Calculated properties

RhCl(PF₃)₂ on the (111) surface of rhodium precovered with 15.9 zinc atoms per nm² (slab area 1.57 × 10⁻¹⁴ cm² per cell) was studied in rev-vdW-DF2 (remark: it may split as it lands), where its net atoms-in-molecules (AIM) charge of the adsorbate equals -0.94 e, its work-function difference between the surface with and without the adsorbate equals 0.67 eV and its highest harmonic wavenumber of the adsorbate equals 838 cm-1.